Relaxed structures from a DFT study of the etch step *AlF2 + HF(g) → *AlF2-F + H (on 1 O), where F is shared with Al (HF splitting its H-F bond; once the site has reacted with 2 HF) on bare amorphous Al2O3

They can include metastable forms, forms that only their symmetry keeps from distorting, and reference structures, such as a clean host or a free molecule. Many lattices were held, and may come from another functional. Learned potentials proposed many of the starting structures, and made any amorphous part.

A slab (36 Al, 2 F, 8 H and 57 O atoms), relaxed in r2SCAN+rVV10 with the first 52 atoms held:
103
Lattice="10.3634 0 0 -0.0736 10.699 0 0 0 25" pbc="T T F"
H 0.559 4.656 6
H 9.607 0.713 6.199
H 5.632 10.403 6.731
O 0.467 5.129 6.829
O 9.748 10.666 6.761
H 9.216 6.821 7.071
O 5.081 10.394 7.52
H 5.85 3.325 7.611
H 1.074 0.032 7.696
O 8.667 6.339 7.703
O 9.895 2.857 7.856
O 7.309 9.059 7.923
O 7.394 1.112 8.008
O 5.21 2.731 8.013
O 2.407 3.369 8.13
Al 9.449 4.684 8.081
Al 1.776 5.05 8.104
O 2.843 6.349 8.106
Al 8.641 10.293 8.097
O 1.708 0.529 8.281
Al 1.059 2.227 8.485
Al 5.694 1.061 8.626
O 7.882 4.029 8.639
O 9.609 8.793 8.656
Al 8.473 2.212 8.85
Al 5.698 9.097 8.78
Al 8.071 7.672 8.858
O 3.776 9.044 9.201
Al 3.864 3.176 9.336
O 0.419 4.942 9.326
O 9.387 0.712 9.424
Al 3.141 7.388 9.432
O 4.031 1.361 9.509
O 6.329 7.542 9.528
Al 2.936 10.63 9.5
O 5.972 10.427 9.972
Al 6.879 4.149 10.114
O 0.801 2.328 10.245
O 5.134 4.168 10.174
Al 10.305 8.272 10.16
O 1.593 7.613 10.329
O 9.011 7.104 10.36
O 7.605 2.534 10.503
O 2.728 4.054 10.619
Al 0.226 0.58 10.739
O 4.096 6.629 10.674
Al 0.954 4.024 10.781
O 1.936 10.629 10.955
O 7.274 5.504 11.122
Al 5.875 6.843 11.183
O 9.971 9.604 11.252
Al 4.009 4.947 11.604
Al 5.882 10.104 11.677
Al 8.949 6.033 11.764
Al 8.114 1.81 11.973
O 10.156 4.657 11.984
Al 1.858 7.154 12.051
O 9.79 1.352 12.178
O 6.277 8.391 12.163
O 7.287 0.331 12.43
O 0.134 7.334 12.464
O 5.221 5.94 12.641
O 4.407 10.537 12.575
O 4.555 3.456 12.698
O 2.48 5.62 12.66
Al 2.512 10.363 12.684
O 2.6 8.501 12.927
Al 10.107 8.981 12.905
O 2.309 1.435 13.306
O 7.565 2.732 13.42
O 8.529 5.873 13.489
Al 0.512 1.317 13.623
O 0.788 10.244 13.562
Al 3.463 2.618 13.843
Al 5.904 3.226 13.839
Al 6.917 8.341 13.829
O 8.572 9.002 13.778
Al 9.971 4.762 13.899
O 0.092 2.988 14.097
Al 7.897 10.615 14.056
Al 4.895 0.043 14.349
Al 5.131 6.029 14.36
O 4.991 1.8 14.528
Al 2.361 5.382 14.464
O 6.372 9.914 14.604
Al 2.856 8.325 14.703
Al 8.835 2.667 14.752
O 0.706 5.773 14.825
O 9.064 0.958 14.866
O 2.982 3.87 14.877
O 6.103 4.627 14.89
O 3.568 6.683 14.909
O 6.47 7.066 14.873
O 3.543 9.852 15.035
Al 7.692 5.648 15.064
O 8.732 4.236 15.368
O 1.306 8.168 15.55
H 1.078 8.936 16.099
O 8.772 6.617 16.168
Al 0.259 6.828 16.386
H 8.444 7.339 16.719
F 1.198 5.854 17.366
F 10.152 8.146 17.43

A slab (36 Al, 2 F, 8 H and 57 O atoms), relaxed in r2SCAN+rVV10 with the first 52 atoms held:
103
Lattice="10.3634 0 0 -0.0736 10.699 0 0 0 27.5" pbc="T T F"
H 0.559 4.656 6
H 9.607 0.713 6.199
H 5.632 10.403 6.731
O 0.467 5.129 6.829
O 9.748 10.666 6.761
H 9.216 6.821 7.071
O 5.081 10.394 7.52
H 5.85 3.325 7.611
H 1.074 0.032 7.696
O 8.667 6.339 7.703
O 9.895 2.857 7.856
O 7.309 9.059 7.923
O 7.394 1.112 8.008
O 5.21 2.731 8.013
O 2.407 3.369 8.13
Al 9.449 4.684 8.081
Al 1.776 5.05 8.104
O 2.843 6.349 8.106
Al 8.641 10.293 8.097
O 1.708 0.529 8.281
Al 1.059 2.227 8.485
Al 5.694 1.061 8.626
O 7.882 4.029 8.639
O 9.609 8.793 8.656
Al 8.473 2.212 8.85
Al 5.698 9.097 8.78
Al 8.071 7.672 8.858
O 3.776 9.044 9.201
Al 3.864 3.176 9.336
O 0.419 4.942 9.326
O 9.387 0.712 9.424
Al 3.141 7.388 9.432
O 4.031 1.361 9.509
O 6.329 7.542 9.528
Al 2.936 10.63 9.5
O 5.972 10.427 9.972
Al 6.879 4.149 10.114
O 0.801 2.328 10.245
O 5.134 4.168 10.174
Al 10.305 8.272 10.16
O 1.593 7.613 10.329
O 9.011 7.104 10.36
O 7.605 2.534 10.503
O 2.728 4.054 10.619
Al 0.226 0.58 10.739
O 4.096 6.629 10.674
Al 0.954 4.024 10.781
O 1.936 10.629 10.955
O 7.274 5.504 11.122
Al 5.875 6.843 11.183
O 9.971 9.604 11.252
Al 4.009 4.947 11.604
Al 5.881 10.104 11.677
Al 8.949 6.032 11.765
Al 8.113 1.809 11.973
O 10.156 4.657 11.985
Al 1.859 7.155 12.05
O 9.79 1.351 12.178
O 6.275 8.392 12.163
O 7.286 0.331 12.43
O 0.135 7.334 12.465
O 5.22 5.939 12.642
O 4.406 10.54 12.574
O 4.555 3.455 12.698
O 2.478 5.621 12.66
Al 2.512 10.365 12.683
O 2.604 8.504 12.921
Al 10.107 8.981 12.905
O 2.309 1.437 13.307
O 7.565 2.733 13.418
O 8.53 5.874 13.49
Al 0.511 1.317 13.622
O 0.788 10.245 13.56
Al 3.463 2.619 13.845
Al 5.904 3.226 13.839
Al 6.915 8.339 13.828
O 8.57 9 13.775
Al 9.97 4.762 13.9
O 0.092 2.988 14.096
Al 7.896 10.613 14.055
Al 4.895 0.044 14.349
Al 5.129 6.027 14.361
O 4.991 1.801 14.53
Al 2.359 5.384 14.463
O 6.37 9.913 14.602
Al 2.857 8.327 14.697
Al 8.834 2.666 14.751
O 0.704 5.772 14.83
O 9.064 0.957 14.864
O 2.983 3.874 14.876
O 6.102 4.626 14.89
O 3.566 6.685 14.907
O 6.467 7.065 14.873
O 3.543 9.853 15.034
Al 7.69 5.647 15.064
O 8.73 4.234 15.367
O 1.3 8.175 15.531
H 1.067 8.948 16.069
O 8.766 6.613 16.173
Al 0.252 6.845 16.379
H 8.436 7.343 16.713
F 1.197 5.896 17.377
F 10.133 8.183 17.394

A slab (36 Al, 3 F, 9 H and 57 O atoms), relaxed in r2SCAN+rVV10 with the first 52 atoms held:
105
Lattice="10.3634 0 0 -0.0736 10.699 0 0 0 27.5" pbc="T T F"
H 0.559 4.656 6
H 9.607 0.713 6.199
H 5.632 10.403 6.731
O 0.467 5.129 6.829
O 9.748 10.666 6.761
H 9.216 6.821 7.071
O 5.081 10.394 7.52
H 5.85 3.325 7.611
H 1.074 0.032 7.696
O 8.667 6.339 7.703
O 9.895 2.857 7.856
O 7.309 9.059 7.923
O 7.394 1.112 8.008
O 5.21 2.731 8.013
O 2.407 3.369 8.13
Al 9.449 4.684 8.081
Al 1.776 5.05 8.104
O 2.843 6.349 8.106
Al 8.641 10.293 8.097
O 1.708 0.529 8.281
Al 1.059 2.227 8.485
Al 5.694 1.061 8.626
O 7.882 4.029 8.639
O 9.609 8.793 8.656
Al 8.473 2.212 8.85
Al 5.698 9.097 8.78
Al 8.071 7.672 8.858
O 3.776 9.044 9.201
Al 3.864 3.176 9.336
O 0.419 4.942 9.326
O 9.387 0.712 9.424
Al 3.141 7.388 9.432
O 4.031 1.361 9.509
O 6.329 7.542 9.528
Al 2.936 10.63 9.5
O 5.972 10.427 9.972
Al 6.879 4.149 10.114
O 0.801 2.328 10.245
O 5.134 4.168 10.174
Al 10.305 8.272 10.16
O 1.593 7.613 10.329
O 9.011 7.104 10.36
O 7.605 2.534 10.503
O 2.728 4.054 10.619
Al 0.226 0.58 10.739
O 4.096 6.629 10.674
Al 0.954 4.024 10.781
O 1.936 10.629 10.955
O 7.274 5.504 11.122
Al 5.875 6.843 11.183
O 9.971 9.604 11.252
Al 4.009 4.947 11.604
Al 5.865 10.119 11.672
Al 8.9 6.031 11.811
O 10.157 4.686 11.89
Al 8.109 1.829 11.976
Al 1.846 7.097 12.076
O 9.79 1.389 12.18
O 6.271 8.411 12.16
O 7.276 0.353 12.419
O 0.075 7.288 12.492
O 5.246 5.926 12.603
O 4.381 10.539 12.568
O 4.523 3.441 12.674
O 2.482 5.585 12.722
Al 2.472 10.38 12.699
O 2.524 8.501 12.931
Al 10.116 8.977 12.904
O 2.235 1.467 13.315
O 7.551 2.741 13.431
O 0.759 10.259 13.576
Al 0.44 1.34 13.672
Al 10.234 4.826 13.669
O 8.597 5.536 13.656
Al 3.44 2.615 13.826
Al 5.873 3.235 13.812
Al 6.924 8.4 13.822
O 8.576 9.039 13.754
Al 7.914 10.653 14.033
O -0.005 3.104 14.148
Al 4.893 0.059 14.335
Al 5.242 6.052 14.312
O 4.978 1.801 14.503
O 6.385 9.961 14.603
Al 2.896 8.325 14.679
O 9.117 1.007 14.807
Al 8.761 2.724 14.765
O 6.094 4.61 14.828
Al 2.484 5.384 14.836
O 0.779 5.793 14.75
O 6.59 7.07 14.789
O 2.963 3.778 14.943
O 3.702 6.743 14.866
O 3.528 9.877 15.008
Al 7.686 5.655 15.371
O 1.377 8.196 15.636
O 8.416 3.895 15.967
O 9.113 6.663 16.095
H 1.266 8.96 16.216
Al 0.557 6.686 16.348
F 2.088 5.764 16.654
H 7.929 3.903 16.805
F 7.031 5.666 16.99
H 8.733 6.907 16.953
F 0.384 7.263 17.923

A slab (36 Al, 3 F, 9 H and 57 O atoms), relaxed in r2SCAN+rVV10 with the first 52 atoms held:
105
Lattice="10.3634 0 0 -0.0736 10.699 0 0 0 27.5" pbc="T T F"
H 0.559 4.656 6
H 9.607 0.713 6.199
H 5.632 10.403 6.731
O 0.467 5.129 6.829
O 9.748 10.666 6.761
H 9.216 6.821 7.071
O 5.081 10.394 7.52
H 5.85 3.325 7.611
H 1.074 0.032 7.696
O 8.667 6.339 7.703
O 9.895 2.857 7.856
O 7.309 9.059 7.923
O 7.394 1.112 8.008
O 5.21 2.731 8.013
O 2.407 3.369 8.13
Al 9.449 4.684 8.081
Al 1.776 5.05 8.104
O 2.843 6.349 8.106
Al 8.641 10.293 8.097
O 1.708 0.529 8.281
Al 1.059 2.227 8.485
Al 5.694 1.061 8.626
O 7.882 4.029 8.639
O 9.609 8.793 8.656
Al 8.473 2.212 8.85
Al 5.698 9.097 8.78
Al 8.071 7.672 8.858
O 3.776 9.044 9.201
Al 3.864 3.176 9.336
O 0.419 4.942 9.326
O 9.387 0.712 9.424
Al 3.141 7.388 9.432
O 4.031 1.361 9.509
O 6.329 7.542 9.528
Al 2.936 10.63 9.5
O 5.972 10.427 9.972
Al 6.879 4.149 10.114
O 0.801 2.328 10.245
O 5.134 4.168 10.174
Al 10.305 8.272 10.16
O 1.593 7.613 10.329
O 9.011 7.104 10.36
O 7.605 2.534 10.503
O 2.728 4.054 10.619
Al 0.226 0.58 10.739
O 4.096 6.629 10.674
Al 0.954 4.024 10.781
O 1.936 10.629 10.955
O 7.274 5.504 11.122
Al 5.875 6.843 11.183
O 9.971 9.604 11.252
Al 4.009 4.947 11.604
Al 5.897 10.141 11.677
O 10.09 4.656 11.817
Al 8.897 5.985 11.826
Al 8.147 1.848 11.96
Al 1.821 7.124 12.061
O 9.82 1.391 12.172
O 6.311 8.434 12.162
O 7.286 0.4 12.441
O 2.096 5.493 12.63
O 5.161 5.976 12.621
O 0.085 7.316 12.566
O 4.408 10.542 12.578
Al 2.509 10.389 12.704
O 4.48 3.519 12.758
O 2.58 8.463 12.949
Al 10.126 9.025 12.917
O 7.591 2.843 13.345
O 2.316 1.481 13.377
Al 0.337 5.043 13.522
O 0.812 10.288 13.561
Al 0.499 1.406 13.656
O 8.812 5.524 13.696
Al 5.913 3.252 13.802
Al 6.976 8.482 13.825
O 8.619 9.153 13.8
Al 3.456 2.67 13.949
O 0.222 3.231 14.011
Al 8.036 0.08 14.074
Al 4.925 0.075 14.344
Al 5.275 6.049 14.335
O 5.023 1.823 14.51
Al 8.93 3.016 14.549
O 6.44 10.032 14.634
O 9.183 1.225 14.722
O 6.647 7.087 14.703
Al 2.946 8.272 14.693
O 6.17 4.627 14.806
O 0.934 5.768 15.031
O 3.716 6.657 14.995
O 3.615 9.814 15.022
O 3.063 3.772 15.18
Al 7.81 5.715 15.328
Al 2.572 5.336 15.509
O 1.462 8.237 15.716
O 8.57 4.022 15.907
O 9.118 6.875 16.047
H 1.4 9.045 16.242
Al 0.512 6.832 16.444
H 8.083 3.855 16.722
F 7.086 5.769 16.921
H 8.67 7.157 16.86
F 2.087 5.881 17.1
F 0.282 7.453 17.989

A slab (36 Al, 3 F, 9 H and 57 O atoms), relaxed in r2SCAN+rVV10 with the first 52 atoms held:
105
Lattice="10.3634 0 0 -0.0736 10.699 0 0 0 27.5" pbc="T T F"
H 0.559 4.656 6
H 9.607 0.713 6.199
H 5.632 10.403 6.731
O 0.467 5.129 6.829
O 9.748 10.666 6.761
H 9.216 6.821 7.071
O 5.081 10.394 7.52
H 5.85 3.325 7.611
H 1.074 0.032 7.696
O 8.667 6.339 7.703
O 9.895 2.857 7.856
O 7.309 9.059 7.923
O 7.394 1.112 8.008
O 5.21 2.731 8.013
O 2.407 3.369 8.13
Al 9.449 4.684 8.081
Al 1.776 5.05 8.104
O 2.843 6.349 8.106
Al 8.641 10.293 8.097
O 1.708 0.529 8.281
Al 1.059 2.227 8.485
Al 5.694 1.061 8.626
O 7.882 4.029 8.639
O 9.609 8.793 8.656
Al 8.473 2.212 8.85
Al 5.698 9.097 8.78
Al 8.071 7.672 8.858
O 3.776 9.044 9.201
Al 3.864 3.176 9.336
O 0.419 4.942 9.326
O 9.387 0.712 9.424
Al 3.141 7.388 9.432
O 4.031 1.361 9.509
O 6.329 7.542 9.528
Al 2.936 10.63 9.5
O 5.972 10.427 9.972
Al 6.879 4.149 10.114
O 0.801 2.328 10.245
O 5.134 4.168 10.174
Al 10.305 8.272 10.16
O 1.593 7.613 10.329
O 9.011 7.104 10.36
O 7.605 2.534 10.503
O 2.728 4.054 10.619
Al 0.226 0.58 10.739
O 4.096 6.629 10.674
Al 0.954 4.024 10.781
O 1.936 10.629 10.955
O 7.274 5.504 11.122
Al 5.875 6.843 11.183
O 9.971 9.604 11.252
Al 4.009 4.947 11.604
Al 5.884 10.144 11.68
Al 8.927 5.987 11.796
O 10.109 4.642 11.854
Al 8.127 1.851 11.976
Al 1.824 7.136 12.066
O 9.805 1.4 12.172
O 6.246 8.42 12.169
O 7.254 0.415 12.471
O 2.077 5.506 12.644
O 5.161 5.959 12.628
O 0.092 7.316 12.559
O 4.404 10.574 12.564
O 4.492 3.502 12.733
Al 2.508 10.381 12.72
O 2.577 8.476 12.94
Al 10.104 9.014 12.909
O 2.286 1.484 13.353
O 7.572 2.869 13.371
Al 0.402 5.039 13.573
O 8.778 5.621 13.62
O 0.786 10.274 13.564
Al 0.488 1.379 13.653
O 8.534 9.08 13.668
Al 5.877 3.23 13.816
Al 6.903 8.428 13.833
Al 3.404 2.7 13.91
O 0.178 3.215 14.065
Al 7.947 10.689 14.085
Al 4.903 0.093 14.333
Al 5.114 6.045 14.342
O 4.97 1.844 14.533
Al 8.909 2.897 14.581
O 6.399 9.99 14.642
O 9.161 1.147 14.713
Al 2.886 8.308 14.714
O 6.092 4.64 14.838
O 6.559 7.033 14.752
O 2.93 3.908 14.983
Al 7.691 5.569 15.013
O 3.619 6.699 14.991
O 3.541 9.877 14.956
O 0.794 5.817 15.175
Al 2.473 5.383 15.697
O 1.457 8.235 15.738
O 8.333 3.931 15.851
H 1.134 9.11 16.007
F 8.646 6.321 16.257
Al 0.013 7.142 16.285
O 9.49 8.691 16.254
H 8.899 4.138 16.606
H 8.73 8.688 16.841
F 2.805 5.491 17.309
F 0.315 6.585 17.82

A slab (36 Al, 3 F, 9 H and 57 O atoms), relaxed in r2SCAN+rVV10 with the first 52 atoms held:
105
Lattice="10.3634 0 0 -0.0736 10.699 0 0 0 27.5" pbc="T T F"
H 0.559 4.656 6
H 9.607 0.713 6.199
H 5.632 10.403 6.731
O 0.467 5.129 6.829
O 9.748 10.666 6.761
H 9.216 6.821 7.071
O 5.081 10.394 7.52
H 5.85 3.325 7.611
H 1.074 0.032 7.696
O 8.667 6.339 7.703
O 9.895 2.857 7.856
O 7.309 9.059 7.923
O 7.394 1.112 8.008
O 5.21 2.731 8.013
O 2.407 3.369 8.13
Al 9.449 4.684 8.081
Al 1.776 5.05 8.104
O 2.843 6.349 8.106
Al 8.641 10.293 8.097
O 1.708 0.529 8.281
Al 1.059 2.227 8.485
Al 5.694 1.061 8.626
O 7.882 4.029 8.639
O 9.609 8.793 8.656
Al 8.473 2.212 8.85
Al 5.698 9.097 8.78
Al 8.071 7.672 8.858
O 3.776 9.044 9.201
Al 3.864 3.176 9.336
O 0.419 4.942 9.326
O 9.387 0.712 9.424
Al 3.141 7.388 9.432
O 4.031 1.361 9.509
O 6.329 7.542 9.528
Al 2.936 10.63 9.5
O 5.972 10.427 9.972
Al 6.879 4.149 10.114
O 0.801 2.328 10.245
O 5.134 4.168 10.174
Al 10.305 8.272 10.16
O 1.593 7.613 10.329
O 9.011 7.104 10.36
O 7.605 2.534 10.503
O 2.728 4.054 10.619
Al 0.226 0.58 10.739
O 4.096 6.629 10.674
Al 0.954 4.024 10.781
O 1.936 10.629 10.955
O 7.274 5.504 11.122
Al 5.875 6.843 11.183
O 9.971 9.604 11.252
Al 4.009 4.947 11.604
Al 5.905 10.129 11.688
Al 8.94 6.022 11.761
Al 8.107 1.884 12.018
O 10.137 4.611 11.992
Al 1.837 7.165 12.047
O 9.799 1.369 12.192
O 6.294 8.407 12.174
O 7.307 0.354 12.444
O 0.12 7.34 12.487
O 2.445 5.616 12.628
O 5.208 5.954 12.64
O 4.406 10.512 12.6
O 4.505 3.492 12.741
Al 2.51 10.36 12.674
O 2.583 8.491 12.947
Al 10.076 8.998 12.906
O 2.317 1.41 13.313
O 7.501 2.841 13.308
O 8.535 5.851 13.485
Al 0.504 1.304 13.617
O 0.792 10.225 13.574
Al 5.919 3.224 13.832
Al 6.922 8.405 13.848
O 8.572 9.078 13.821
Al 3.454 2.607 13.873
Al 9.871 4.61 13.857
Al 7.973 0.029 14.092
O 0.235 2.958 14.229
Al 4.874 0.035 14.379
Al 2.352 5.324 14.386
Al 5.125 6.048 14.352
O 4.964 1.795 14.546
O 6.382 9.968 14.642
Al 2.818 8.293 14.713
O 0.683 5.638 14.836
O 2.942 3.843 14.926
O 6.068 4.645 14.91
O 3.528 6.64 14.9
O 6.474 7.085 14.852
O 9.113 1 14.951
Al 7.658 5.604 15.01
O 3.56 9.784 15.092
O 8.725 4.205 15.344
Al 9.403 2.635 15.502
O 1.28 8.015 15.639
O 8.75 6.636 16.13
Al 0.198 6.567 16.312
H 1.146 8.716 16.294
H 8.369 7.286 16.728
F 10.151 2.735 17.05
H 0.215 4.027 17.216
F 0.5 4.991 17.364
F 0.211 7.43 17.774

A slab (36 Al, 3 F, 9 H and 57 O atoms), relaxed in r2SCAN+rVV10 with the first 52 atoms held:
105
Lattice="10.3634 0 0 -0.0736 10.699 0 0 0 27.5" pbc="T T F"
H 0.559 4.656 6
H 9.607 0.713 6.199
H 5.632 10.403 6.731
O 0.467 5.129 6.829
O 9.748 10.666 6.761
H 9.216 6.821 7.071
O 5.081 10.394 7.52
H 5.85 3.325 7.611
H 1.074 0.032 7.696
O 8.667 6.339 7.703
O 9.895 2.857 7.856
O 7.309 9.059 7.923
O 7.394 1.112 8.008
O 5.21 2.731 8.013
O 2.407 3.369 8.13
Al 9.449 4.684 8.081
Al 1.776 5.05 8.104
O 2.843 6.349 8.106
Al 8.641 10.293 8.097
O 1.708 0.529 8.281
Al 1.059 2.227 8.485
Al 5.694 1.061 8.626
O 7.882 4.029 8.639
O 9.609 8.793 8.656
Al 8.473 2.212 8.85
Al 5.698 9.097 8.78
Al 8.071 7.672 8.858
O 3.776 9.044 9.201
Al 3.864 3.176 9.336
O 0.419 4.942 9.326
O 9.387 0.712 9.424
Al 3.141 7.388 9.432
O 4.031 1.361 9.509
O 6.329 7.542 9.528
Al 2.936 10.63 9.5
O 5.972 10.427 9.972
Al 6.879 4.149 10.114
O 0.801 2.328 10.245
O 5.134 4.168 10.174
Al 10.305 8.272 10.16
O 1.593 7.613 10.329
O 9.011 7.104 10.36
O 7.605 2.534 10.503
O 2.728 4.054 10.619
Al 0.226 0.58 10.739
O 4.096 6.629 10.674
Al 0.954 4.024 10.781
O 1.936 10.629 10.955
O 7.274 5.504 11.122
Al 5.875 6.843 11.183
O 9.971 9.604 11.252
Al 4.009 4.947 11.604
Al 5.887 10.149 11.684
O 10.077 4.629 11.811
Al 8.913 5.993 11.774
Al 8.132 1.878 11.989
Al 1.814 7.129 12.066
O 9.802 1.393 12.173
O 6.296 8.43 12.171
O 7.264 0.422 12.461
O 0.081 7.318 12.533
O 2.078 5.487 12.621
O 5.164 5.975 12.627
O 4.396 10.543 12.586
Al 2.496 10.38 12.719
O 4.495 3.529 12.78
Al 10.114 9.014 12.923
O 2.541 8.468 12.97
O 2.3 1.495 13.382
O 7.582 2.864 13.405
Al 0.33 5.017 13.505
O 8.777 5.627 13.567
O 0.789 10.294 13.558
Al 0.483 1.397 13.653
Al 6.94 8.462 13.84
O 8.588 9.127 13.799
Al 5.897 3.259 13.863
Al 3.439 2.685 13.957
O 0.174 3.207 14.027
Al 8.007 0.054 14.083
Al 5.173 6.071 14.339
Al 4.883 0.065 14.362
O 5 1.823 14.537
Al 8.915 2.953 14.643
O 6.404 10.012 14.642
O 9.156 1.181 14.754
O 6.571 7.084 14.767
Al 2.793 8.297 14.757
O 6.155 4.685 14.855
O 0.846 5.688 15.043
Al 7.805 5.676 15.047
O 3.644 6.692 14.991
O 3.536 9.831 15.013
O 3.102 3.842 15.155
Al 2.502 5.37 15.527
O 1.301 8.099 15.708
O 8.471 4.113 15.853
O 8.861 6.77 16.054
H 1.157 8.801 16.358
H 9.182 4.377 16.566
Al 0.301 6.504 16.629
H 8.476 7.337 16.732
F 2.134 5.931 17.12
F 10.166 4.967 17.371
F 0.09 7.624 17.888
